Calculated properties

1. calcium bismuth oxide (CaBi2O6) [P-31m], under biaxial strain of +1% in the (10-10) plane: PBEsol E_strain 0.913 meV per atom, average in-plane stress (σxx + σyy)/2 (tensile > 0) 1.253 GPa
2. ReSTe [F-43m], under biaxial strain of +3% in the (111) plane: PET-OMat-S (machine-learned potential) E_strain 18.07 meV per atom, average in-plane stress (σxx + σyy)/2 (tensile > 0) 4.237 GPa
3. CuAu-ordered copper indium sulfide [P-4m2], under biaxial strain of +0.8% in the (001) plane: LDA E_strain 0.650 meV per atom, average in-plane stress (σxx + σyy)/2 (tensile > 0) 0.663 GPa
4. In3GaTe2Se2 [R3m], under biaxial strain of +2.4% in the (0001) plane: rev-vdW-DF2 E_strain 6.935 meV per atom, average in-plane stress (σxx + σyy)/2 (tensile > 0) 1.442 GPa